Simulation summary

Crystal  Case  Theory  Remark  Result
gaseous Pt(CO)  name: carbonylplatinum  CCSD(T)//ωB97X-D3(BJ)  -  adiabatic ionization energy 9.30 eV
gaseous TaF5(NCMe)  name: (acetonitrile)pentafluorotantalum  B2GP-PLYP-D3(BJ)//ωB97X-D3(BJ)  not checked against measurements  first adiabatic ionization energy (cation relaxes to a rearranged structure) 12.08 eV; electron affinity E(optimized neutral) − E(optimized anion) 1.08 eV; VDE (anion) 2.82 eV
gaseous MoCl(NEt2)  name: chloro(diethylamido)molybdenum  ωB97M-V//ωB97X-D3(BJ)  not checked against measurements  first adiabatic ionization energy (cation relaxes to a rearranged structure) 6.61 eV
gaseous TiCl(OtBu)  name: (tert-butoxo)chlorotitanium  ωB97M-V//ωB97X-D3(BJ)  not checked against measurements  adiabatic ionization energy 6.93 eV
gaseous TiCl2(NMe2)2  name: dichlorobis(dimethylamido)titanium  B2GP-PLYP-D3(BJ)//ωB97X-D3(BJ)  not checked against measurements; spin-contaminated  adiabatic ionization energy 8.22 eV
gaseous ZnMe(tBu)  name: (tert-butyl)(methyl)zinc  ωB97M-V//ωB97X-D3(BJ)  not checked against measurements  adiabatic ionization energy 7.75 eV
gaseous Zr(CH2tBu)Cl2  name: dichloro(neopentyl)zirconium  ωB97M-V//ωB97X-D3(BJ)  not checked against measurements  first adiabatic ionization energy (cation relaxes to a rearranged structure) 6.28 eV
gaseous Mg(vinyl)  name: vinylmagnesium  ωB97M-V//ωB97X-D3(BJ)  not checked against measurements  adiabatic ionization energy 6.61 eV
gaseous SiCl3  name: silicon trichloride  CCSD(T)//ωB97X-D3(BJ)  -  adiabatic ionization energy 7.83 eV; electron affinity E(optimized neutral) − E(optimized anion) 2.92 eV
gaseous VO(OiPr)  name: isopropoxooxovanadium  B2GP-PLYP-D3(BJ)//ωB97X-D3(BJ)  not checked against measurements  adiabatic ionization energy 7.14 eV; VEA 1.06 eV; electron affinity E(optimized neutral) − E(optimized anion) 1.22 eV; VDE (anion) 1.31 eV
gaseous WF4(OiPr)  name: tetrafluoro(isopropoxo)tungsten  ωB97M-V//ωB97X-D3(BJ)  not checked against measurements  adiabatic ionization energy 7.68 eV
gaseous Mo(CO)2(CNMe)  name: dicarbonyl(methyl isocyanide)molybdenum  r²SCAN-D4//ωB97X-D3(BJ)  not checked against measurements; a ground state's spin is unsure  adiabatic ionization energy 7.04 eV
gaseous MeCHO  name: acetaldehyde  r²SCAN-D4//ωB97X-D3(BJ)  -  adiabatic ionization energy 9.86 eV
gaseous CCl2Br2  name: dibromodichloromethane  ωB97M-V//ωB97X-D3(BJ)  not checked against measurements; the ion is at best metastable  first adiabatic ionization energy (cation relaxes to a rearranged structure) 10.17 eV
gaseous Ni(CNMe)  name: (methyl isocyanide)nickel  ωB97M-V//ωB97X-D3(BJ)  not checked against measurements; unsure, as CCSD(T) disagrees  adiabatic ionization energy 5.70 eV
gaseous GaCl3(C2H4)  name: trichloro(ethylene)gallium  r²SCAN-D4//ωB97X-D3(BJ)  not checked against measurements; DFT may falsely share the charge between the ion's pieces  ionization energy (adiabatic, cation in loosely held pieces) 9.69 eV
gaseous SiClBrI2  name: bromochlorodiiodosilane  r²SCAN-D4//ωB97X-D3(BJ)  not checked against measurements  first adiabatic ionization energy (cation relaxes to a rearranged structure) 9.20 eV; VEA 0.55 eV; electron affinity E(optimized neutral) − E(optimized anion) 1.76 eV; VDE (anion) 2.79 eV
gaseous ZrCl4(C2H4)  name: tetrachloro(ethylene)zirconium  r²SCAN-D4//ωB97X-D3(BJ)  not checked against measurements; DFT may falsely share the charge between the ion's pieces  ionization energy (adiabatic, cation in loosely held pieces) 9.47 eV
gaseous SiF2(dmae)  name: (2-dimethylaminoethoxo)difluorosilicon  ωB97M-V//ωB97X-D3(BJ)  not checked against measurements  adiabatic ionization energy 4.69 eV
gaseous Ga(iPr)3  name: triisopropylgallium  ωB97M-V//ωB97X-D3(BJ)  not checked against measurements  adiabatic ionization energy 7.46 eV; electron affinity E(optimized neutral) − E(optimized anion) 0.11 eV; VDE (anion) 0.81 eV
gaseous Mo(iPrCp)  name: (isopropylcyclopentadienyl)molybdenum  B2GP-PLYP-D3(BJ)//ωB97X-D3(BJ)  not checked against measurements  first adiabatic ionization energy (cation relaxes to a rearranged structure) 5.31 eV; VEA 0.79 eV; electron affinity E(optimized neutral) − E(optimized anion) 0.95 eV; VDE (anion) 1.05 eV
gaseous MnF4  name: manganese tetrafluoride  r²SCAN-D4//ωB97X-D3(BJ)  not checked against measurements  adiabatic ionization energy 11.35 eV; VEA 3.05 eV; electron affinity E(optimized neutral) − E(optimized anion) 4.39 eV; VDE (anion) 5.50 eV
gaseous BH2  name: boron dihydride  r²SCAN-D4//ωB97X-D3(BJ)  -  adiabatic ionization energy 8.55 eV
gaseous RuEt(CO)  name: carbonyl(ethyl)ruthenium  r²SCAN-D4//ωB97X-D3(BJ)  not checked against measurements; a ground state's spin is unsure  first adiabatic ionization energy (cation relaxes to a rearranged structure) 6.94 eV; electron affinity E(optimized neutral) − E(optimized anion) 0.94 eV; VDE (anion) 0.93 eV